compound  space group  case  theory  remark  E_f [eV]
TeSe2  -  neutral missing Se atom in a sheet, in the selenium-rich limit, using a cell of 36 atoms  SG4  doubtful: it includes the strain energy of another functional's geometry  1.1
tetragonal VNiGa  I4mm  neutral vanadium-on-Ni antisite, supercell size: 27 atoms, reference: pure elements  r2SCAN+rVV10  doubtful  0.8
monoclinic InGaAl3P5  Cm  neutral interstitial Ga, supercell size: 30 atoms, reference: pure elements  PBEsol  -  2.8
monoclinic Sn3Si3N8  C2  neutral missing N atom (site 3 of 4), supercell size: 28 atoms, reference: pure elements  mBEEF  doubtful: it includes the strain energy of another functional's geometry  3.1
monoclinic InGa5P6  P2  neutral In-on-Ga antisite (site 2 of 3), supercell size: 24 atoms, reference: pure elements  rev-vdW-DF2  doubtful: it includes the strain energy of another functional's geometry  0.6
tetragonal IrZnGa4  I4/mcm  neutral H in an interstitial position, supercell size: 24 atoms, reference: pure elements  PET-OMat-S (machine-learned potential)  -  0.4
triclinic Sr2ZnGeN  P-1  neutral missing Zn atom, supercell size: 30 atoms, reference: pure elements  vdW-DF-C09  doubtful: it includes the strain energy of another functional's geometry  0.3
rhombohedral Ag6TeO8  R-3  neutral missing O atom (next to 1 O), supercell size: 30 atoms, reference: pure elements  HSE06  doubtful: it includes the strain energy of another functional's geometry  -0.2
tetragonal Mg4Cu5Zn  P4/mmm  neutral Mg-on-Zn antisite, supercell size: 40 atoms, reference: pure elements  r2SCAN+D3(BJ)-ATM  -  0.1
trigonal HgZn7S6Se2  P3m1  neutral missing Se atom (site 2 of 2), supercell size: 48 atoms, reference: pure elements  HSE06  doubtful: it includes the strain energy of another functional's geometry  3.6
triclinic HfTi2O6  P1  neutral missing O atom (site 1 of 6), supercell size: 36 atoms, reference: pure elements  r2SCAN+rVV10  -  5.5
rhombohedral Pd4GaAl3  R3  neutral Ga-on-Pd antisite (13-fold site), supercell size: 32 atoms, reference: pure elements  HSE06  doubtful: it includes the strain energy of another functional's geometry  1.7
orthorhombic K3AuSn4  Pmmn  neutral missing Sn atom (site 2 of 2), supercell size: 32 atoms, reference: pure elements  r2SCAN+rVV10  -  1.6
rhombohedral Cd2Zn5S6Te  R3m  neutral missing Cd atom (site 2 of 2), supercell size: 42 atoms, reference: pure elements  r2SCAN+D3(BJ)  -  3.6
LaGa3Al  I4mm  neutral La-on-Al antisite, 25-atom cell, from the pure elements  HSE06  doubtful: it includes the strain energy of another functional's geometry  1.9
tetragonal MgRh2NiC  P4/mmm  neutral missing Mg atom, supercell size: 30 atoms, reference: pure elements  r2SCAN  -  3.3
hexagonal RbSnBi  P63mc  neutral missing Rb atom, supercell size: 24 atoms, reference: pure elements  LDA  doubtful: it includes the strain energy of another functional's geometry  2.0
orthorhombic RuNiGaAl  Pmmm  neutral Ru-on-Ni antisite, supercell size: 32 atoms, reference: pure elements  PBEsol  -  0.0
hexagonal Ti5Rh3  P63/mcm  neutral missing Rh atom, in the titanium-rich limit, using a cell of 32 atoms  SCAN  doubtful: it includes the strain energy of another functional's geometry  1.5
tetragonal Ca2IrAgC  P4/mmm  neutral missing Ir atom, supercell size: 30 atoms, reference: pure elements  PBEsol  -  3.8
orthorhombic Fr2GeP2  Ibam  neutral interstitial Ge, supercell size: 30 atoms, reference: pure elements  GAM  doubtful: it includes the strain energy of another functional's geometry  2.3
orthorhombic Au14CuGe  Amm2  neutral missing Au atom (site 1 of 7), supercell size: 32 atoms, reference: pure elements  SevenNet-0 (machine-learned potential)  doubtful: it relaxed to a cell whose proportions differ from the given one's by over 8%  0.2
orthorhombic Nb4VC2N3  Amm2  neutral missing vanadium atom, supercell size: 50 atoms, reference: pure elements  r2SCAN  -  4.6
tetragonal NiNbO4  I41md  neutral missing Nb atom, supercell size: 36 atoms, reference: pure elements  SOGGA11  doubtful: it includes the strain energy of another functional's geometry  13.3